DFT results

r2SCAN run on amorphous In-Ga-Zn oxide (In:Ga:Zn = 1:3:6), O vacancy (charge +1; the missing O was bonded to 2 Ga and 2 Zn; nearest metals Ga at 1.9 Å, Zn at 2.4 Å, Zn at 2.4 Å, Ga at 2.7 Å and Ga at 3.5 Å) (remark: not checked against measurements; a learned potential made the glass; this form is never the stable one in HSE06) finished: standard deviation of the full EPR spectrum due to In, Ga and H hyperfine splittings = 99.6 mT, standard deviation of the complete electron paramagnetic resonance line shape from hyperfine coupling to all indium, gallium and hydrogen nuclei but the single largest contributor = 3.0 mT, spin participation number divided by the number of atoms in the cell (N ≈ 150) = 0.034
harmonic transition-state theory on optB88-vdW//rev-vdW-DF2 run on surface reaction Al(acac)(CH3)(ads) → Al(CH3)(ads) + acac(ads) on NiAl(110) with Al/Ni termination, acac: acetylacetonate (remark: the same calculation in rev-vdW-DF2 missed its lab check on barriers; DFT didn't follow the whole path) finished: log₁₀ of the forward rate constant k_f (s⁻¹) at 200 °C = 2.3, log₁₀ of the forward rate constant k_f (s⁻¹) at 300 °C = 4.1, log₁₀ of the forward rate constant k_f (s⁻¹) at 400 °C = 5.4, log10 of the reverse rate constant in s⁻¹ at 300 °C, per site at unit coverages = 10.7
ωB97X-D3(BJ) run on gaseous MoCl5(NHtBu), name: (tert-butylamido)pentachloromolybdenum (remark: the neutral has a lower form) finished: smallest molybdenum–chlorine internuclear separation (central atom to ligand) = 2.270 Å, center-to-ligand d_max(Mo–Cl) = 2.358 Å, Mo–N distance = 1.886 Å, minimum Cl-Mo-Cl angle = 81 degrees, maximum Cl-Mo-Cl angle = 173 degrees, smallest Cl–Mo–N valence angle = 77 degrees
r2SCAN run on iridium (Ir) [No. 225], stretched equally in all directions within (100), thickness unconstrained (remark: past the first instability in r2SCAN) finished: mean in-plane Cauchy stress at a biaxial strain of 14% = 27.0 GPa
optB88-vdW//rev-vdW-DF2 run on adlayer of TaCp on Si-terminated TaSi2(10-12), periodic surface cell of 2.04 square nanometres (remark: not checked against measurements) finished: adlayer formation energy per adsorbate at 0.5/nm², with bulk Ta, gaseous CH4 and gaseous H2 as reference states = 3.64 eV, adlayer formation energy per adsorbate at 1.0/nm², with bulk Ta, gaseous CH4 and gaseous H2 as reference states = 3.64 eV, adlayer formation energy per adsorbate at 1.5/nm², with bulk Ta, gaseous CH4 and gaseous H2 as reference states = 3.74 eV
r2SCAN run on amorphous In-Ga oxide (In:Ga = 1:1), In atom (bonded to 5 O; 3.23 Å from the defect) at interstitial H (charge -1; as a hydroxyl; nearest metals Ga at 2.4 Å, Ga at 2.4 Å, Ga at 2.6 Å, In at 2.9 Å and In at 3.1 Å) (remark: such values missed their lab check, which had only other elements; a learned potential made the glass; it may ionize in a larger cell; metals trap two of the electrons, and in HSE06 such forms are almost never as stable as charge +1; includes a lasting rearrangement of the glass) finished: ¹¹⁵In nuclear quadrupole coupling constant (C_Q) = -251 MHz, asymmetry parameter η of the electric field gradient tensor = 0.40
HSE06 run on α-alumina, W atom occupying an Al lattice site (remark: this charge state isn't settled) finished: nearest-neighbour W–O distance, charge state +3 = 1.83 Å, off-center distance of the W dopant, charge state +3 = 0.02 Å, nearest-neighbour W–O distance, charge state +2 = 1.84 Å, off-center distance of the W dopant, charge state +2 = 0.04 Å, nearest-neighbour W–O distance, charge state +1 = 1.96 Å, off-center distance of the W dopant, charge state +1 = 0.01 Å
B2GP-PLYP-D3(BJ)//ωB97X-D3(BJ) run on gas-phase dissociation W(C2Me2)(CO)4 → W(CO)4 + MeC≡CMe, C2Me2: 2-butyne (remark: not checked against measurements) finished: D_0 = 2.52 eV
HSE06 run on O interstitial in an o-phase Hf0.5Zr0.5O2 MIM capacitor (W(001) electrodes), 2.9 Å deep in the electrode from interface 1, areal density 7.5×10¹³ cm⁻² (remark: one site in one model; only its sign was checked against measurements) finished: electron Schottky barrier shift (positive if the effective work function rises) = -0.03 eV
r2SCAN + T-matrix and Boltzmann transport run on zinc-blende gallium arsenide [No. 216], Mn atom occupying a Ga lattice site, charge state -1, 5 unpaired electrons, free-carrier scattering neglected, defect concentration 1 × 10²⁰ cm⁻³ (remark: this method missed its lab check on dopants that give free carriers; leaves out scattering by the defect's spin or reorientation) finished: mean rate of pure mass-difference scattering of phonons by defects at 0.5 THz = 0.00049 ns⁻¹, mean rate of pure mass-difference scattering of phonons by defects at 1 THz = 0.0095 ns⁻¹, mean rate of pure mass-difference scattering of phonons by defects at 1.5 THz = 0.071 ns⁻¹, mean rate of pure mass-difference scattering of phonons by defects at 2 THz = 0.53 ns⁻¹, mean rate of pure mass-difference scattering of phonons by defects at 3 THz = 2.4 ns⁻¹, mean rate of pure mass-difference scattering of phonons by defects at 4 THz = 0.37 ns⁻¹
transition-state theory on optB88-vdW//r2SCAN+rVV10 run on (110)-oriented silicon terminated with one hydrogen per topmost surface atom, reaction Si-H* + SiH3Cl → Si-Cl* + SiH4, 1.25 nm² supercell, gas pressure 10 Pa (remark: r2SCAN+rVV10 missed its lab check on sticking probabilities) finished: Arrhenius activation energy of the surface reaction starting from the adsorbed state at 250 °C = 1.76 eV, log10 of the rate constant from the adsorbed state in s⁻¹ at 250 °C = -5.6, base-10 logarithm of the reverse rate coefficient in s⁻¹ at 250 °C = -7.0, log10 of the reactive sticking probability at 250 °C = -18.5
RPBE//rev-vdW-DF2 run on an adlayer of atomic B on Ru(10-15), 1.35 nm² cell (remark: the surface itself rearranges; may be far too high, as forms that rebuild the surface were set aside) finished: average formation energy per adsorbate at a coverage of 17.7 nm⁻², relative to gas-phase BH3 and H2 = -1.26 eV, average formation energy per adsorbate at a coverage of 20.7 nm⁻², relative to gas-phase BH3 and H2 = -1.19 eV